DFT results

Crystal	Case	Functional	Remark	Total-energy difference E − E_Cm [meV atom⁻¹]
2H-SiC	hexagonal wurtzite as starting point	GGA-PBE	doubtful: it includes the strain energy of another functional's geometry	-264.5